At the DFT (r2SCAN) level, Cs2K2SnGeF12 (C2) shows a mean distance from Sn to its 6 nearest neighbours of 1.984 Å and a mean distance from Ge to its 6 nearest neighbours of 1.816 Å.